Simulation summary

PBE0-D3(BJ)/SMD//B3LYP-D4 gives the aqueous cleavage of the Si-Si bond of SiH2-Si on an edge of a ten-atom cage cut from silicon and capped with H, as on a (100) face (a cluster model of silicon) by HF with H3O⁺ (3 further explicit waters, etchant at 1 mol/L, its parts already together, direct path with no adduct) (remark: this method missed its lab check) a free energy of the pre-reaction complex with respect to the isolated reactants at 25 °C of 25.5 kJ mol⁻¹, a transition-state free energy relative to infinitely separated reactants at 25 °C (Si–F bond forms as Si–Si bond breaks, with 4 H transfers) of 135.4 kJ mol⁻¹ and a product-complex free energy at 25 °C, referenced to the free reactants of -9.3 kJ mol⁻¹.
LC-ωPBE-D3(BJ)/SMD//B3LYP-D4 predicts that the aqueous cleavage of the Si-O bond of Si(OH)3-OB(OH)3⁻ (a cluster model of borosilicate glass) by OH⁻ with N(CH3)4⁺ (3 further explicit waters, etchant at 1 mol/L, its parts already together, associative path) (remark: this method missed its lab check) has a free energy of the pre-reaction complex with respect to the isolated reactants at 25 °C of -10.8 kJ mol⁻¹, a relative Gibbs energy of TS1 (Si-O bond forming and H transfer, 25 °C, separated reactants taken as zero) of 59.6 kJ mol⁻¹, a ΔG of the adduct intermediate with respect to the separate reactants at 25 °C of 37.3 kJ mol⁻¹, a ΔG‡ of the second TS (Si–O scission with H transfer, 25 °C) measured from the separated reactants of 48.1 kJ mol⁻¹ and a product-complex free energy at 25 °C, referenced to the free reactants of 2.1 kJ mol⁻¹.
PBE0-D3(BJ)/SMD//B3LYP-D4 gives Si-C scission of Si(OH)$_{3}$-CF$_{3}$ by HF$_{2}$⁻ in water, modelling a low-k film before or after plasma exposure (3 further explicit waters, etchant at 1 mol/L, associative path) (remark: this method missed its lab check) a free energy of the pre-reaction complex with respect to the isolated reactants at 25 °C of -0.5 kJ mol⁻¹, a relative Gibbs energy of TS1 (Si-F bond forming and H transfer, 25 °C, separated reactants taken as zero) of 19.7 kJ mol⁻¹, a ΔG of the adduct intermediate with respect to the separate reactants at 25 °C of -5.7 kJ mol⁻¹, a relative free energy of TS2 at 25 °C (Si-C cleavage and H transfer, separated reactants taken as zero) of 62.0 kJ mol⁻¹ and a product-complex free energy at 25 °C, referenced to the free reactants of -110.0 kJ mol⁻¹.
ωB97M-V/SMD//B3LYP-D4 gives aqueous In-O scission with HF$_{2}$⁻ as the etching species (InF$_{2}$(H$_{2}$O)-OIn(OH)$_{2}$(H$_{2}$O) cluster for In$_{2}$O$_{3}$) (3 further explicit waters, etchant at 1 mol/L, a path on which the metal first binds the new group) (remark: this method missed its lab check; includes the metal's uptake of water; the metal may hold too few waters; forms with a further bridge, which can be much lower, were left out) a free energy of the pre-reaction complex with respect to the isolated reactants at 25 °C of -82.5 kJ mol⁻¹, a first transition-state free energy referenced to the reactants at infinite separation (indium–fluorine bond formation, 25 °C) of -51.6 kJ mol⁻¹, a ΔG of TS2 vs. separated reactants (In–F formation, 25 °C) of -63.7 kJ mol⁻¹ and a Gibbs free energy of the third intermediate (bond intact, new non-water ligand on the metal) relative to the separated reactants at 25 °C of -60.6 kJ mol⁻¹.
PBE0-D3(BJ)/SMD//B3LYP-D4 predicts that Si-H bond scission in Si(OSiH$_{3}$)(SiH$_{3}$)$_{2}$-H by water, helped by H$_{3}$PO$_{4}$, in aqueous solution (cluster model of native silicon oxide) (3 further explicit waters, etchant at 1 mol/L, associative path) (remark: this method missed its lab check) has a free energy of the pre-reaction complex with respect to the isolated reactants at 25 °C of 20.0 kJ mol⁻¹, a first transition-state free energy referenced to the reactants at infinite separation (silicon–oxygen bond formation, 25 °C) of 86.6 kJ mol⁻¹, a ΔG for forming the first intermediate, an adduct, from the separate reactants at 25 °C of 76.5 kJ mol⁻¹, a second-intermediate free energy referenced to the free reactants (adduct, 25 °C) of 85.6 kJ mol⁻¹, a Gibbs energy of the third transition state relative to the separated reactants (Si-H breaks and 2 H transfers, 25 °C) of 92.4 kJ/mol and a product-complex free energy at 25 °C, referenced to the free reactants of -38.5 kJ mol⁻¹.
LC-ωPBE-D3(BJ)/SMD//B3LYP-D4 predicts that the aqueous cleavage of the Ge-O bond of Ge(OH)-OGeOH (a cluster model of GeO) by OH⁻ (3 further explicit waters, etchant at 1 mol/L, associative path) (remark: this method missed its lab check) has a free energy of the pre-reaction complex with respect to the isolated reactants at 25 °C of 19.6 kJ mol⁻¹, a relative Gibbs energy of TS1 (Ge-O bond forming and H transfer, 25 °C, separated reactants taken as zero) of 17.9 kJ mol⁻¹, a ΔG for forming the first intermediate, an adduct, from the separate reactants at 25 °C of -52.3 kJ mol⁻¹, a TS2 free energy vs. free reactants (2 H transfers, 25 °C) of 2.3 kJ mol⁻¹, a second-intermediate free energy referenced to the free reactants (adduct, 25 °C) of -6.0 kJ mol⁻¹ and a ΔG(TS3, Ge–O cleavage) vs. separated reactants at 25 °C of 22.7 kJ mol⁻¹.
PBE0-D3(BJ)/SMD//B3LYP-D4 predicts that H$_{3}$PO$_{4}$-aided hydrolysis (aq) of Si-O in Si(OH)$_{2}$-O, ring Si(OH)$_{2}$O(SiH$_{2}$O)$_{2}$, strained SiO$_{2}$ cluster model (3 further explicit waters, etchant at 1 mol/L, associative path) (remark: this method missed its lab check) has a free energy of the pre-reaction complex with respect to the isolated reactants at 25 °C of 11.9 kJ mol⁻¹ and a ΔG for forming the first intermediate, an adduct, from the separate reactants at 25 °C of 49.8 kJ mol⁻¹.
ωB97M-V/SMD//B3LYP-D4 predicts that the aqueous oxidation of the Si-Si bond of SiH(OH)2-SiH3 (a cluster model of silicon) by H2O2 with HCl (3 further explicit waters, etchant at 1 mol/L, its parts already together, multistep oxidation) (remark: this method missed its lab check) has a free energy of the pre-reaction complex with respect to the isolated reactants at 25 °C of 10.3 kJ mol⁻¹, a Gibbs free energy of the first transition state (Si-O bond formation and 2 H transfers) relative to the separated reactants at 25 °C of 54.9 kJ mol⁻¹, a ΔG of the adduct intermediate with respect to the separate reactants at 25 °C of 38.6 kJ mol⁻¹, a second transition-state free energy at 25 °C for silicon–oxygen bond formation with hydrogen transfer and cleavage of the Si–Si and O–O bonds, referenced to infinitely separated reactants of 93.3 kJ mol⁻¹ and a product-complex free energy at 25 °C, referenced to the free reactants of -546.1 kJ mol⁻¹.
r2SCAN-D4/SMD//B3LYP-D4 gives H$_{2}$O$_{2}$-induced Mo–N bond breaking without O–O dissociation at an oxidized molybdenum nitride surface in water (cluster model: MoO$_{2}$(OH)-NHMoO$_{2}$OH) (3 further explicit waters, etchant at 1 mol/L, a path on which the metal first binds the new group) (remark: this method missed its lab check; includes the metal's uptake of water; the metal may hold too few waters; forms with a further bridge, which can be much lower, were left out) a free energy of the pre-reaction complex with respect to the isolated reactants at 25 °C of -15.0 kJ mol⁻¹, a first transition-state free energy referenced to the reactants at infinite separation (molybdenum–oxygen bond formation, 25 °C) of -8.0 kJ mol⁻¹, a relative Gibbs energy of intermediate 1 (bond intact, new group other than H2O on the metal center, 25 °C, separated reactants = 0) of -21.8 kJ mol⁻¹, a ΔG(separated reactants → TS2) at 25 °C (H transfer) of -15.7 kJ mol⁻¹, a G$_{rel}$ of intermediate 2 after coordination of a new non-water ligand to the metal and before bond cleavage (25 °C, reference: separated reactants) of -22.4 kJ mol⁻¹ and a ΔG(TS3, Mo–N cleavage) vs. separated reactants at 25 °C of -24.7 kJ mol⁻¹.
r2SCAN-D4/SMD//B3LYP-D4 gives the cleavage of the Sn–O bond in the tin-oxo resist model cluster Sn(OH)$_{3}$-OSn(OH)$_{2}$CH$_{3}$ by aqueous HCl (3 further explicit waters, etchant at 1 mol/L, its parts already together, a path on which the metal first binds the new group) (remark: this method missed its lab check; includes the metal's uptake of water; the metal may hold too few waters; forms with a further bridge, which can be much lower, were left out) a free energy of the pre-reaction complex with respect to the isolated reactants at 25 °C of -76.4 kJ mol⁻¹ and a first transition-state free energy referenced to the reactants at infinite separation (tin–chlorine bond formation, 25 °C) of -45.7 kJ mol⁻¹.
r2SCAN-D4/SMD//B3LYP-D4 gives the reaction of F⁻ with Si(NH$_{2}$)$_{2}$-NH in ring Si(NH$_{2}$)$_{2}$NH(SiH$_{2}$NH)$_{3}$ in water, cleaving the Si-N bond (cluster model of silicon nitride) (3 further explicit waters, etchant at 1 mol/L, associative path) (remark: this method missed its lab check) a free energy of the pre-reaction complex with respect to the isolated reactants at 25 °C of 18.9 kJ mol⁻¹, a first transition-state free energy referenced to the reactants at infinite separation (silicon–fluorine bond formation, 25 °C) of 66.1 kJ mol⁻¹, a ΔG for forming the first intermediate, an adduct, from the separate reactants at 25 °C of 28.4 kJ mol⁻¹, a ΔG(separated reactants → TS2) at 25 °C (H transfer) of 73.0 kJ mol⁻¹, a second-intermediate free energy referenced to the free reactants (adduct, 25 °C) of 72.7 kJ mol⁻¹ and a free energy of adduct intermediate IM3 with respect to the isolated reactants at 25 °C of 73.0 kJ mol⁻¹.
ωB97M-V/SMD//B3LYP-D4 predicts that the aqueous cleavage of the Si-H bond of Si(SiH3)(OH)2-H (a cluster model of silicon) by NH2O⁻ (3 further explicit waters, etchant at 1 mol/L, associative path) (remark: this method missed its lab check) has a free energy of the pre-reaction complex with respect to the isolated reactants at 25 °C of -26.5 kJ mol⁻¹, a relative Gibbs energy of TS1 (Si-O bond forming and H transfer, 25 °C, separated reactants taken as zero) of 7.3 kJ mol⁻¹, a ΔG for forming the first intermediate, an adduct, from the separate reactants at 25 °C of -13.8 kJ mol⁻¹, a ΔG of TS2 vs. separated reactants (Si–H cleavage, 25 °C) of 38.8 kJ mol⁻¹, a ΔG(separated reactants → Int2) at 25 °C, with the bond cleaved and a new substituent on the central atom of 5.1 kJ mol⁻¹ and a Gibbs free energy of TS3 (H transfer) relative to the separated reactants at 25 °C of 11.7 kJ mol⁻¹.
ωB97M-V/C-PCM//B3LYP-D4 gives H$_{3}$PO$_{4}$-mediated Si–O bond scission in the SiO$_{2}$ model cluster SiF$_{3}$-OSiF$_{3}$ in water (3 further explicit waters, etchant at 1 mol/L, associative path) (remark: this method missed its lab check) a free energy of the pre-reaction complex with respect to the isolated reactants at 25 °C of 15.2 kJ mol⁻¹, a relative Gibbs energy of TS1 (Si-O bond forming and H transfer, 25 °C, separated reactants taken as zero) of 18.1 kJ mol⁻¹, a ΔG for forming the first intermediate, an adduct, from the separate reactants at 25 °C of 11.8 kJ mol⁻¹, a ΔG of TS2 vs. separated reactants (Si–O formation, 25 °C) of 26.6 kJ mol⁻¹, a second-intermediate free energy referenced to the free reactants (adduct, 25 °C) of 0.9 kJ mol⁻¹ and a G$_{rel}$ of TS3 (breaking Si···O bond, 2 H transfers, zero at separated reactants, 25 °C) of 36.5 kJ mol⁻¹.
ωB97M-V/C-PCM//B3LYP-D4 predicts that the aqueous cleavage of the In-N bond of In(NH2)2(NH3)-NHIn(NH2)2(NH3) (a cluster model of InN) by HF2⁻ (3 further explicit waters, etchant at 1 mol/L, a path on which the metal first binds the new group) (remark: this method missed its lab check; includes the metal's uptake of water; the metal may hold too few waters; forms with a further bridge, which can be much lower, were left out) has a free energy of the pre-reaction complex with respect to the isolated reactants at 25 °C of -155.1 kJ mol⁻¹, a first transition-state free energy referenced to the reactants at infinite separation (indium–fluorine bond formation, 25 °C) of -140.5 kJ mol⁻¹, a Gibbs free energy of the intermediate (bond intact, new non-water ligand on the metal) relative to the separated reactants at 25 °C of -161.9 kJ mol⁻¹, a ΔG of TS2 vs. separated reactants (In–N cleavage, 25 °C) of -113.2 kJ mol⁻¹ and a product-complex free energy at 25 °C, referenced to the free reactants of -147.5 kJ mol⁻¹.
PBE0-D3(BJ)/SMD//B3LYP-D4 predicts that Si–N bond cleavage by aqueous OH⁻ in the silicon nitride cluster model SiF$_{3}$-NHSiF$_{3}$ (3 further explicit waters, etchant at 1 mol/L, associative path) (remark: this method missed its lab check) has a free energy of the pre-reaction complex with respect to the isolated reactants at 25 °C of -34.5 kJ mol⁻¹, a Gibbs free energy of the first transition state (Si-O bond formation and 2 H transfers) relative to the separated reactants at 25 °C of 0.6 kJ mol⁻¹, a ΔG for forming the first intermediate, an adduct, from the separate reactants at 25 °C of -94.0 kJ mol⁻¹, a second-intermediate free energy referenced to the free reactants (adduct, 25 °C) of -51.8 kJ mol⁻¹, a G$_{rel}$ of TS3 (breaking Si···N bond, 2 H transfers, zero at separated reactants, 25 °C) of -13.5 kJ mol⁻¹ and a product-complex free energy at 25 °C, referenced to the free reactants of -102.1 kJ mol⁻¹.
LC-ωPBE-D3(BJ)/SMD//B3LYP-D4 gives HCl-mediated Hf–O bond scission in the HfO$_{2}$ model cluster HfF$_{3}$-OHf(OH)$_{3}$ in water (3 further explicit waters, etchant at 1 mol/L, its parts already together, a path on which the metal first binds the new group) (remark: this method missed its lab check; includes the metal's uptake of water; the metal may hold too few waters; forms with a further bridge, which can be much lower, were left out) a free energy of the pre-reaction complex with respect to the isolated reactants at 25 °C of -129.2 kJ mol⁻¹, a first transition-state free energy referenced to the reactants at infinite separation (hafnium–chlorine bond formation, 25 °C) of -94.6 kJ mol⁻¹, a Gibbs free energy of the intermediate (bond intact, new non-water ligand on the metal) relative to the separated reactants at 25 °C of -154.5 kJ mol⁻¹, a ΔG of TS2 vs. separated reactants (Hf–O cleavage, 25 °C) of -88.1 kJ mol⁻¹ and a product-complex free energy at 25 °C, referenced to the free reactants of -111.4 kJ mol⁻¹.